Q: What does r2SCAN+rVV10 give for Fm-3m Cu(111) on I41/amd HfSiO4(100) (remark: this method failed a lab check: work of separation)?
A: The work of separation is 0.89 J/m2.

Q: What does r2SCAN+rVV10 give for Ta(110) on PtSi(011) (MnP structure)?
A: The separation between the metal and substrate slabs is 1.82 Å.

Task: estimate the r2SCAN result for Cu2As on 6H-SiC (000-1).
Answer: interface energy E_int 1.52 J/m2

Task: estimate the r2SCAN+rVV10 result for hexagonal Y5Si3 (10-10) grown on cubic La2Hf2O7 (110) (remark: this method failed a lab check: work of separation).
Answer: work of separation 1.13 J/m2

Q: What does r2SCAN+rVV10 with HSE06 band edges give for the tetragonal Dy2O2Te (101)/rhombohedral YOF (0001) heterojunction (remark: 4f levels left out)?
A: The valence band step from the substrate to the film is 4.30 eV and the conduction band step from the substrate to the film is -0.69 eV.

Task: estimate the r2SCAN+rVV10 result for monoclinic NbSb2 (001) grown on cubic ThO2 (111) (remark: this method failed a lab check: work of separation).
Answer: work of separation 1.32 J/m2

Task: estimate the r2SCAN+rVV10 result for LiNbO3 (11−20) covered by Ir (111) (remark: this method failed a lab check: a work of adhesion's change between two substrates).
Answer: work of separation 1.34 J/m2, work of adhesion (capped at twice the metal surface energy) 1.34 J/m2 and Young–Dupré contact angle 123 degrees

Q: What does r2SCAN+rVV10 give for Pm-3m YAg(110) on Fm-3m SnF3(110)?
A: The shortest interatomic distance across the interface is 2.12 Å and the interface dipole potential is -2.02 eV.

Task: estimate the r2SCAN+rVV10 with HSE06 band edges result for corundum-structured Ga2O3 (01−12) covered by Ru (0001).
Answer: ΦBn 1.60 eV

Task: estimate the r2SCAN+rVV10 result for orthorhombic PtSi (101) grown on rhombohedral Ba2NF (0001).
Answer: shortest interatomic distance across the interface 1.74 Å and interface dipole potential 2.15 eV

Task: estimate the r2SCAN result for Sm on AlSb (001).
Answer: interface energy E_int -2.56 J/m2

Task: estimate the r2SCAN+rVV10 result for Fm-3m ErSb(100) on Fm-3m SrPo(100).
Answer: shortest interatomic distance across the interface 3.38 Å and interface dipole potential 0.41 eV